| Formula | Symmetry | System | Functional | Remark | Result |
|---|---|---|---|---|---|
| 4H-Ag | P63/mmc | point defect Au_Ag (site 2 of 2), with 6.25% gold | PBEsol | doubtful | density of states within about 0.4 eV of the Fermi energy 0.280 states/eV per atom |
| ordered AlP0.2As0.8 | I-4 | - | HSE06@PBE | - | calculated lowest direct bandgap 2.562 eV |